First-principles data

r²SCAN predicts that Ag<sub>2</sub>SiTe<sub>3</sub> (space group No. 9) has a volume of 30.4 Å³ per atom.

HSE06 gives Ga<sub>2</sub>Ni<sub>2</sub>Sr (space group No. 129) a computed band gap of 0.00 eV.

TASK predicts that AgPd<sub>2</sub>Mg (space group No. 123) has a density of states within about 0.4 eV of the Fermi level of 0.268 states/eV per atom.

HSE06 gives a neutral Ba vacancy in BaFeP (space group P4/nmm) (24-atom cell, from the pure elements) (remark: doubtful: it includes the strain energy of another functional's geometry) a formation energy of 1.99 eV.

HSE06 predicts that SnNiPtSc(110) surface (space group No. 216) (9.0 Å slab) (remark: doubtful: it includes the strain energy of another functional's geometry) has a surface energy of 1.23 J/m².

r²SCAN predicts that the (110) surface of Pt4PdZn5 (space group P4/mmm) (8.0 Å film) has a work function of 4.64 eV.

PBEsol gives MoWTa(100) surface (space group No. 42) (6.4 Å slab) a density of states within about 0.2 eV of the Fermi level of 1.351 states/eV per atom.

HSE06+D3 gives AsSeCl (space group No. 12) a computed band gap of 1.63 eV.

MGGAC gives ZnNi<sub>3</sub>Sc<sub>2</sub>(10-10) surface (space group No. 194) (12.9 Å slab) a density of states within about 0.2 eV of the Fermi level of 0.661 states/eV per atom.

PBEsol predicts that a neutral O interstitial (O<sub>i</sub>) in Ir<sub>3</sub>W (space group No. 221) (32-atom supercell, W-rich conditions) has a formation energy of 2.26 eV.

PBEsol predicts that a neutral Ti monovacancy (V<sub>Ti</sub>) (site 1 of 2) in ordered Hf<sub>0.25</sub>Zr<sub>0.25</sub>Ti<sub>0.5</sub>Si<sub>2</sub> (space group No. 25) (48-atom host supercell) has a density of states within about 0.4 eV of the Fermi level of 0.257 states/eV per atom.

HSEsol gives ZnRh<sub>2</sub>Mo (space group No. 123) a density of states within about 0.2 eV of the Fermi level of 0.425 states/eV per atom and a mean Fermi velocity of 7.689 10⁵ m/s.

SG4 predicts that a (001)-oriented film of ZnZr<sub>2</sub>C (around 9 Å in thickness, indices relative to the ordered structure's axes, outermost Zn exchanged for Li) has a density of states within about 0.2 eV of the Fermi level of 0.834 states/eV per atom.

r²SCAN predicts that Al<sub>4</sub>RhRu<sub>3</sub>(100) surface (space group No. 139) (10.5 Å slab) (remark: doubtful) has a density of states within about 0.2 eV of the Fermi level of 0.654 states/eV per atom.

PET-OMat-S (machine-learned potential) predicts that Cd substituting for Ca in Ca2MnPd3As4 (space group P-4m2) (1 in 8) has a substitution energy of 2.68 eV.

r2SCAN+SOC predicts that a (0001)-oriented surface of diindium selenide (In<sub>2</sub>Se) (space group No. 194) (11.3 Å slab) has a density of states within about 0.2 eV of the Fermi level of 0.270 states/eV per atom.